| Formula | Space group | Case | Functional | Remark | net spin magnetisation per cell [Bohr magnetons] | Maximum local spin moment [Bohr magnetons] |
|---|---|---|---|---|---|---|
| Mg2SnSiO6 | R3 | B substituting for Si, 1 in 4 | r2SCAN | - | 1 | 0.231 |
| ordered SnS$_{1.75}$Se$_{0.25}$ | Cm, no. 8 | As incorporated on the S sublattice (AsS) (site 3 of 7), with 7.14% arsenic | r²SCAN+D3(BJ) | - | 1.001 | 0.268 |
| WMo3S4Te4 | P3m1 | Re substituting for Mo (site 1 of 3), 1 in 9 | rVV10 | doubtful: the moment doesn't fit the electron count, so bands are partly filled on this k-mesh | 0.629 | 0.172 |
| ordered Sn$_{0.5}$Si$_{0.5}$O$_{2}$ | Cmmm, no. 65 | neutral vacant Si site (VSi), periodic cell with 24 atoms | r2SCAN | - | 4 | 0.533 |